First-principles data

1. TiZr3O8 (P-4m2): MACE-MPA-0 (machine-learned potential) volume per atom 11.4 A^3/atom
2. Al3PAs2 (P3m1): DFT (PBE) volume per atom 22.6 A^3/atom
3. Cd2LiGe (F-43m): MS2 volume per atom 18.9 A^3/atom
4. Ca3SiS (P3m1): DFT (PBEsol) volume per atom 27.4 A^3/atom